First-principles data

With TASK, we obtain for CdSnSb2 (space group Fdd2) (remark: doubtful: so small a gap may close between the k-points) a calculated band gap of 0.09 eV.
Calculations on La4SnAsTe2 (space group P2/m) with PBEsol yield a formation energy of -1.41 eV per atom.
Calculations on Cu3Ni5 (space group #166) with PBEsol+DMFT yield a largest lasting moment of a d shell in the paramagnet of 0.321 μB, a largest instantaneous moment of a d shell of 1.017 μB and a mass enhancement of the quasiparticles of 2.133.
Calculations on AgCuHf2K2Se6 (space group #38) with SevenNet-0 (machine-learned potential) yield a formation energy of -1.09 eV per atom.